{"compound": "ZnMe2 adsorbed on bare Rh(111)", "system": "coverage 1.01 per nm², reacted: split into ZnCH3 (on Rh) and CH3 (on Rh), 1 Zn-C bond opened", "method": "r2SCAN+rVV10", "remark": "this method missed its lab check", "adsorption energy with surface reaction, referenced to the gas-phase molecule (exothermic negative) [eV]": -2.28}
{"compound": "oxygen interstitial (O_i) in amorphous In-Zn oxide with In:Zn = 2:1", "system": "at a site where it rests at charge 0 as a peroxide ion, with O bonded to Zn at 1.96 Å, In at 2.20 Å, In at 2.56 Å, and O bonded to Zn at 2.03 Å, In at 2.23 Å", "method": "r²SCAN", "remark": "a learned potential made the glass; not checked against measurements, and a related check on crystals missed; the RPA puts such levels lower in energy; one site in one model", "transition level ε(0/2-) measured down from the CBM [eV]": 0.27}